Calculated properties

compound & space group & case & measured & theory & remark & computed band-gap energy [eV] \\
\hline
zinc-blende GaAs & - & [110] axis strained uniaxially by +3% & unstrained GaAs (F-43m): band gap 1.43 eV (bulk) & RPBE & doubtful: the gap is so narrow that the bands may be crossed or inverted & 0.04 \\
CsCNS & Pnma, No. 62 & biaxially strained by +0.5% in the (001) plane & - & HSE06@PBE & - & 5.39 \\
CdHg$_2$Te$_3$ & Imm2, No. 44 & at the lattice parameters of Hg$_2$ZnTe$_3$ & - & DFT-PBE & - & 0.00 \\
WS$_3$ & Pm$\bar{3}$m, No. 221 & biaxially strained by -1.2% in the (111) plane & - & PBE0 & - & 0.00 \\
HfSiO$_4$ & P$\bar{4}$m2, No. 115 & - & HfSiO4 (amorphous): band gap 6.0 eV & DFT (LDA) & - & 2.22 \\
RbH8InN4 & P4/n & -1.5% biaxial strain in the (001) plane & - & PBE0@PBE & - & 4.61 \\
CoAl4 & C2/m & at 10 GPa & - & DFT-PBEsol & - & 0.00 \\
2H-SnS2 & P-3m1 & -0.8% biaxial strain in the (0001) plane & unstrained SnS2 (CdI2 type, P-3m1): band gap 2.21 eV (indirect, optical absorption) & GW (G0W0@LDA) & - & 2.14 \\